Task: estimate the r2SCAN result for SrLu2O(BO3)2 [Amm2].
Answer: formation energy from the elements -3.13 eV per atom

Task: estimate the PBEsol result for TaVMn [Imma].
Answer: volume 13.7 A^3/atom

Q: What does r²SCANh give for Al2Se3 (dialuminum triselenide) [Cc]?
A: The net magnetization is 0.00 μB/atom.

Q: What does r2SCAN give for MgFeAs [Pnma]?
A: The mass density is 5.33 g/cm^3, the decomposition energy (negative if stable) is 121 meV/atom, the cohesive energy per atom is 3.43 eV per atom and the electronic density of states at the Fermi level N(EF) is 0.39 per eV per atom.

Q: What does r²SCAN+U give for Cs3NiO2(O2)2 [C2/m]?
A: The volume is 24.9 A^3/atom.

Q: What does r2SCAN give for TlIF6 [P1]?
A: The volume is 18.1 A^3/atom.

Q: What does r²SCAN+rVV10 give for pyrite-type CdS2?
A: The volume is 21.0 A^3/atom.

Q: What does HSE06 give for Ag2TeI6 [Cc]?
A: The calculated Eg (direct) is 2.03 eV.

Q: What does PBE give for layered perovskite K2La2Ti3O10?
A: The formation energy from the elements is -3.02 eV per atom.

Task: estimate the r2SCAN result for HfZrCo4 [F-43m].
Answer: highest magnetic moment on any atom 1.36 Bohr magnetons, saturation magnetization 0.57 T, magnitude of the spin polarization at the Fermi level 21 % and energy gain of the FM state over the most stable alternative spin configuration 56 meV per magnetic atom

Q: What does r2SCAN give for Ti4Re3Cu [P4/mmm]?
A: The bulk modulus B is 200 GPa.

Q: What does r²SCAN with spin-orbit coupling give for HgSiO2 [Fd-3m]?
A: The valence-band-edge spin splitting calculated with r²SCAN is 0.000 meV, the Rashba spin-orbit coupling strength at the top of the valence band in r2SCAN is 0.00 eV Å, the conduction-band-edge spin splitting calculated with r²SCAN is 0.000 meV, the r²SCAN conduction-band-edge Rashba constant is 0.00 eV Å and the valley splitting energy at the top of the valence band with the r2SCAN meta-GGA is 0.000 meV.